Calculated properties

formula  symmetry  case  method  remark  result
amorphous SiC:H dielectric whose H atomic fraction is 42% (represented by Si40C44H60)  -  reaction Si-H + CH3OH → Si-OCH3 + H2 of one molecule with one Si-H bond, at one 1.49 Å bond picked as typical, with the attacked Si bonded to 1 H and 3 C, and the leaving H to 1 Si, in the product  r2SCAN+rVV10  the glass is a bond-switching model  net Bader charge of the silicon atom under attack 2.92 e; Bader charge of the oxygen from the molecule -1.40 e
monoclinic HfO2  P21/c  niobium–barium defect pair (Nb(Hf)–Ba(Hf)), charge 0, spin 1/2, about C1 symmetry, nucleus: Nb with 7 O at 1.82 to 2.28 Å, part of the defect, 4.68 Å from the atom with the most spin  HSE06 hybrid DFT  transition-metal guests' couplings missed their lab check; this charge is never the stable one  smallest-magnitude principal value of the ⁹³Nb hyperfine tensor -0.07 MHz; ⁹³Nb HFC principal value (middle in magnitude) -0.62 MHz; largest-magnitude ⁹³Nb A-tensor eigenvalue -0.76 MHz; core-polarization contribution to the ⁹³Nb isotropic hyperfine coupling constant 0.01 MHz
MgZnO2  Pmc21  N on O's site, an ordered alloy, on the 2a site with 2 Mg + 2 Zn neighbours at a mean 1.98 Å  DD-RSH-CAM  the host's gap may be too wide; this method missed its lab check  transition level ε(3+/0) measured from the VBM 2.33 eV; transition level ε(3+/0) measured down from the CBM 3.40 eV; acceptor ionization energy (0/1−) 3.88 eV; transition level ε(0/1−) measured down from the CBM 1.85 eV
bare anatase TiO2(101)  -  reaction Ti* + 2 Ga(CH3)3(g) → [2 Ga in Ti's place, with 2 CH3 adsorbed]* + Ti(CH3)4(g) at a top Ti atom (originally bonded to 5 O), simulation cell with a 1.55 nm² cross-section parallel to the surface  ωB97M-V//r2SCAN+rVV10  not checked against measurements; a state may be metastable  reaction energy ΔE of the surface conversion 1.98 eV
RhSi  Pnma  Rh migration by the vacancy mechanism, self-diffusion, axes b < a < c  RPBE on r2SCAN geometries  not checked against measurements; activation energies built on it missed their lab check  in-plane migration barrier, (001) plane 2.52 eV; upper bound on the barrier to 3D long-range migration, Em 3.04 eV
O vacancy with added NH near the a-Al2O3/a-In3GaZn2O8 interface  -  z = 0.4 Å into amorphous In3GaZn2O8, with z = 0 at interface 1  r2SCAN meta-GGA  one site in one model; the glass itself may hold the carrier; the passivant doesn't stay bonded at the defect; includes a wider rearrangement of the stack; an unsure charge correction; the same calculation in HSE06 missed its lab check  +6/+3 CTL referenced to the VBM of amorphous In3GaZn2O8 0.37 eV
gaseous SnF3(OH)  -  name: trifluoro(hydroxo)tin  binary-encounter-Bethe (BEB) theory on G0W0 levels//ωB97X-D3(BJ)  this method missed its lab check  maximum total electron-impact ionization cross section 8.27 Å²
SiO2 (amorphous, 4.1 surface OH per nm²)  -  adsorbed product of the step O-H* + O-SiI3* → (O)2SiI2* + HI (earlier: SiI4 binds at O-H and loses I as HI), adsorbed at a surface density of 0.69 × 10¹⁴ per cm²  r2SCAN on r2SCAN+rVV10 geometries  one small patch, and a learned potential made the glass; the surface is metastable, as it has a lower form; the product may have lower forms  vacuum level (VL) shift due to the adsorbate, referenced to the adsorbate-free surface 0.03 eV